Computed values

a-SiO2 slab with 4.1 surface OH per nm², bis(cyclopentadienyl)cobalt adsorbed on a full inhibitor layer of acetic acid (bound by AcOH + OH* → C2H3O2* + H2O; 3.4 per nm²), 1.45 nm² periodic slab, gas held at 10 Pa / transition-state theory on rev-vdW-DF2//r²SCAN+rVV10 (remark: not checked against measurements; one patch of a glass that a learned potential made; the slab has a lower form; with estimated vibrations) / log10(equilibrium coverage) of the molecularly adsorbed species at 250 °C, as a fraction of sites and with reactions neglected -7.8
bare Ru(0001), (cyclopentadienyl)tris(dimethylamido)hafnium adsorbed on a full inhibitor layer of butylamine (bound by BuNH2 → C4H10N* + ½ H2; 2.5 per nm²), less one molecule per cell,, 1.57 nm² cell, gas at 10 Pa / transition-state theory on optB88-vdW//r²SCAN+rVV10 (remark: not checked against measurements; with estimated vibrations) / log10(equilibrium coverage) of the molecularly adsorbed species at 250 °C, as a fraction of sites and with reactions neglected -1.2
bare W(110), AlCl3 adsorbed on a full inhibitor layer of (dimethylamino)trimethylsilane (bound by SiMe3(NMe2) → SiC5H14N* + ½ H2; 2.0 per nm²), less one molecule per cell,, 1.48 nm² cell, gas at 10 Pa / transition-state theory on optB88-vdW//r²SCAN+rVV10 (remark: not checked against measurements; with estimated vibrations) / log10(equilibrium coverage) of the molecularly adsorbed species at 250 °C, as a fraction of sites and with reactions neglected 0.0
a-Si3N4 with an areal density of 4.3 per nm² for NH2 and 4.3 per nm² for NH, RuO4 adsorbed on a full inhibitor layer of acetylacetone (enol) (bound by Hacac + NH2* → C5H7O2* + NH3; 3.4 per nm²), 1.16 nm² periodic slab, gas held at 10 Pa / transition-state theory on r²SCAN+rVV10 (remark: not checked against measurements; one patch of a glass that a learned potential made; the slab has a lower form; with estimated vibrations) / log10(equilibrium coverage) of the molecularly adsorbed species at 250 °C, as a fraction of sites and with reactions neglected -7.5